Crystal; Space group; System; Functional; Result
TiPt2; Immm; -; DFT-r2SCAN; "unit cell dimension a 2.838 angstrom; lattice constant b 3.738 angstrom; unit-cell edge length c 8.622 angstrom; crystal density 15.91 g cm⁻³; mean distance to the closest neighbouring atom 2.722 angstrom; shortest interatomic contact 2.722 angstrom"
LaIrPdAs₂; P4/nmm, tetragonal; -; GAM; electronic density of states near the Fermi level (within about 0.4 eV) 0.492 states/eV per atom
SrO₂; Cmcm, orthorhombic; Sc_{Sr} defect, 1 out of 16; DFT-HSE06; "calculated energy gap between occupied and unoccupied states 2.518 eV; net μ_spin per cell 1 μ_B; maximum local spin moment 0.789 μ_B"
SrCaAg₂As₂; P3̄m1, trigonal; -; r2SCAN+rVV10; atomic volume 23.1 A^3/atom